When YTlBr4 (space group Cmmm) (+2.25% uniaxial strain along [001]) is calculated with PET-OMAD-S (machine-learned potential), the E_strained − E_unstrained is 1.433 meV per atom and the applied uniaxial stress (σ > 0 for tension) is 0.545 GPa.
When GaB5N6 (space group P-62m, #189) (-2.4% biaxial strain in the (11-20) plane) is calculated with SevenNet-0+D3(BJ) (machine-learned potential), the E_strained − E_unstrained is 9.617 meV per atom and the mean in-plane normal stress in the tension-positive convention is -6.386 GPa.
We ran MACE-MPA-0 (machine-learned potential) on Fe7CoNi6 (space group P4/mmm, #123) (+2.4% uniaxial strain along [001], other dimensions held) and found that its E_strained − E_unstrained is 5.572 meV per atom and its applied uniaxial stress (σ > 0 for tension) is 6.433 GPa.
We ran SevenNet-0 (machine-learned potential) on cubic perovskite rubidium zinc fluoride (+0.75% shear strain between [110] and [001]) and found that its E_strained − E_unstrained is 0.085 meV per atom and its shear stress τ is 0.247 GPa.
When B2 TiRu (+3% uniaxial strain along [001]) is calculated with SevenNet-l3i5 (machine-learned potential), the E_strained − E_unstrained is 8.785 meV per atom and the applied uniaxial stress (σ > 0 for tension) is 6.342 GPa.
When hexagonal cadmium sulfide (+0.8% biaxial strain in the (0001) plane) is calculated with DFT (PBE), the E_strained − E_unstrained is 0.680 meV per atom and the mean in-plane normal stress in the tension-positive convention is 0.712 GPa.
We ran DFT (PBEsol) on MgTaNbO6 (space group P-421m, #113) (-3.6% biaxial strain in the (001) plane) and found that its E_strained − E_unstrained is 32.20 meV per atom and its mean in-plane normal stress in the tension-positive convention is -12.64 GPa.
When Ba2LaNbO6 (space group C2/m, #12) (+2% biaxial strain in the (100) plane, other dimensions held) is calculated with PET-MAD-S 1.6 (machine-learned potential), the E_strained − E_unstrained is 11.64 meV per atom and the mean in-plane normal stress in the tension-positive convention is 5.517 GPa.
We ran r2SCAN meta-GGA on Ga4TeSeS2 (space group Fmm2) (-1.5% uniaxial strain along [001], other dimensions held) and found that its E_strained − E_unstrained is 0.713 meV per atom and its applied uniaxial stress (σ > 0 for tension) is -0.417 GPa.
We ran r2SCAN meta-GGA on Pb2HfSnO6 (space group Pmm2) (-1% biaxial strain in the (010) plane) and found that its E_strained − E_unstrained is 2.639 meV per atom and its mean in-plane normal stress in the tension-positive convention is -2.821 GPa.
When GaAlN2 (space group P3m1) (-0.5% biaxial strain in the (0001) plane) is calculated with revTPSS (remark: doubtful: it includes the strain energy of another functional's geometry), the E_strained − E_unstrained is 1.864 meV per atom.
When vacancy-ordered double perovskite cesium zirconium iodide (-0.8% biaxial strain in the (001) plane) is calculated with DFT-LDA, the E_strained − E_unstrained is 0.401 meV per atom and the mean in-plane normal stress in the tension-positive convention is -0.211 GPa.
We ran SevenNet-0 (machine-learned potential) on Mg2Zn5O7 (space group Cm) (+2.4% biaxial strain in the (001) plane) and found that its E_strained − E_unstrained is 9.441 meV per atom and its mean in-plane normal stress in the tension-positive convention is 5.051 GPa.
We ran MACE-MPA-0 (machine-learned potential) on BeSO4 (space group I-4) (-1% uniaxial strain along [110]) and found that its E_strained − E_unstrained is 0.196 meV per atom and its applied uniaxial stress (σ > 0 for tension) is -0.501 GPa.
When an atomically thin sheet of InB2N3 (+0.75% uniaxial strain in its plane, at right angles to a shortest lattice vector) is calculated with DFT (PBE), the E_strained − E_unstrained is 0.894 meV per atom and the 2D uniaxial stress σ (positive in tension) is 1.198 N/m.
When In5P3As2 (space group Cm, #8) (-0.5% uniaxial strain along [001]) is calculated with GFN1-xTB (tight binding), the E_strained − E_unstrained is 0.147 meV per atom and the applied uniaxial stress (σ > 0 for tension) is -0.348 GPa.
When nevskite (bismuth monoselenide) (-4.5% biaxial strain in the (0001) plane, other dimensions held) is calculated with PBE+D3(BJ) (remark: doubtful), the E_strained − E_unstrained is 45.29 meV per atom.
We ran PET-MAD-S 1.6 (machine-learned potential) on Sc6InN7 (space group Immm, #71) (-1.5% uniaxial strain along [010]) and found that its E_strained − E_unstrained is 3.070 meV per atom and its applied uniaxial stress (σ > 0 for tension) is -5.691 GPa.
We ran PET-OMat-S+D3(BJ) (machine-learned potential) on W4S7Se (space group P3m1, #156) (+2.4% uniaxial strain along [1-100], other dimensions held) and found that its E_strained − E_unstrained is 7.024 meV per atom and its applied uniaxial stress (σ > 0 for tension) is 5.136 GPa.
When MgZnO2 (space group P3m1) (-1% biaxial strain in the (10-10) plane) is calculated with DFT (PBE), the E_strained − E_unstrained is 1.464 meV per atom and the mean in-plane normal stress in the tension-positive convention is -1.737 GPa.
When TiO2-II (space group Pbcn) (+0.5% uniaxial strain along [001]) is calculated with PET-MAD-S 1.6 (machine-learned potential), the E_strained − E_unstrained is 0.223 meV per atom and the applied uniaxial stress (σ > 0 for tension) is 1.381 GPa.
When InAl2P3 (space group P3m1) (-3.6% biaxial strain in the (0001) plane) is calculated with PET-OMAD-S (machine-learned potential), the E_strained − E_unstrained is 29.69 meV per atom and the mean in-plane normal stress in the tension-positive convention is -6.267 GPa.
When Ge5Si9 (space group R3m, #160) (+1.5% biaxial strain in the (10-10) plane) is calculated with Tersoff (force field), the E_strained − E_unstrained is 5.335 meV per atom and the mean in-plane normal stress in the tension-positive convention is 2.671 GPa.
When WMoSe4 (space group Pmma, #51) (+1% biaxial strain in the (100) plane) is calculated with PBE+D3(BJ), the E_strained − E_unstrained is 2.524 meV per atom and the mean in-plane normal stress in the tension-positive convention is 2.188 GPa.
When NaY2CuS4 (space group Cmcm) (+1.5% uniaxial strain along [001], other dimensions held) is calculated with DFT (PBEsol), the E_strained − E_unstrained is 1.567 meV per atom and the applied uniaxial stress (σ > 0 for tension) is 1.586 GPa.
We ran PET-MAD-S 1.6 (machine-learned potential) on an atomically thin sheet of PtPdS4 (-1.5% biaxial strain in its plane) and found that its E_strained − E_unstrained is 4.203 meV per atom and its average in-plane stress (tensile positive) is -1.296 N/m.
We ran PET-OMat-S (machine-learned potential) on Ti5C2N3 (space group C2/m, #12) (+1.5% biaxial strain in the (001) plane, other dimensions held) and found that its E_strained − E_unstrained is 8.201 meV per atom and its mean in-plane normal stress in the tension-positive convention is 8.658 GPa.
We ran PET-OMAD-S (machine-learned potential) on Sn7Si (space group P3m1, #156) (-0.75% biaxial strain in the (10-10) plane) and found that its E_strained − E_unstrained is 0.833 meV per atom and its mean in-plane normal stress in the tension-positive convention is -0.559 GPa.
We ran DFT (PBE) on AlIn3O6 (space group R3, #146) (-1.6% biaxial strain in the (0001) plane) and found that its E_strained − E_unstrained is 7.128 meV per atom and its mean in-plane normal stress in the tension-positive convention is -5.911 GPa.
When CrFeAs2 (space group P-3m1, #164) (+1.5% biaxial strain in the (0001) plane) is calculated with MACE-MPA-0 (machine-learned potential) (remark: doubtful: it relaxed to a cell whose proportions differ from the given one's by over 8%), the E_strained − E_unstrained is 1.022 meV per atom and the mean in-plane normal stress in the tension-positive convention is 0.683 GPa.
When MgGeTe3 (space group Pm, #6) (+2.4% biaxial strain in the (001) plane, other dimensions held) is calculated with rev-vdW-DF2, the E_strained − E_unstrained is 6.337 meV per atom and the mean in-plane normal stress in the tension-positive convention is 1.186 GPa.
We ran DFT (PBEsol) on Pt2NiCu3 (space group Cm, #8) (-2% biaxial strain in the (001) plane) and found that its E_strained − E_unstrained is 13.41 meV per atom and its mean in-plane normal stress in the tension-positive convention is -8.769 GPa.